Simulation summary

formula	symmetry	functional	result
GaO₄ScZn	R3m	DFT-HSE06	calculated least direct gap 4.25 eV
HgTi2O5	Cmcm	DFT-HSE06	calculated least direct gap 4.18 eV; calculated band gap with spin-orbit coupling 4.00 eV; density 5.19 g/cm³; energy above competing phases 104 meV/atom